Task: estimate the r2SCAN+rVV10 result for barium copper tantalum selenide (BaCuTaSe4) (space group P2_1/m).
Answer: volume 27.5 Å³ per atom

Q: What does r2SCAN+rVV10 give for zinc indium selenide (ZnIn5Se8) (space group F-43m)?
A: The volume is 25.8 Å³ per atom.